DFT results

Task: estimate the WC result for AlGaNAs (No. 31).
Answer: density of electronic states g(E) within roughly 0.4 eV on either side of the Fermi level 0.053 states/eV per atom